[HSE06] monoclinic zirconium oxide, O self-interstitial, charge -1, spin 1/2, about C1 symmetry, nucleus: Zr with 8 O at 2.06 to 2.37 Å, 2.36 Å from the atom with the most spin (remark: this charge is never the stable one): e²qQ/h (⁹¹Zr) = -34.0 MHz, η_EFG = 0.79, net spin within the atom's Voronoi cell = -0.004 electrons, site-projected net spin of s character (PAW sphere) = -0.001 electrons, integrated d spin density inside the atomic PAW sphere = -0.004 electrons
[PBEsol on HSE06 geometries] hafnium zirconate (HfZrO4) (Pc, monoclinic), Al-for-Zr substitution, polar orthorhombic phase, Hf and Zr in alternate (001) planes, charge 0, spin 1/2, about C1 symmetry, nucleus: Zr with 7 O at 2.03 to 2.31 Å, 4.79 Å from the atom with the most spin (remark: a lower, rearranged state exists): e²qQ/h (⁹¹Zr) = 23.7 MHz, net spin within the atom's Voronoi cell = 0.000 electrons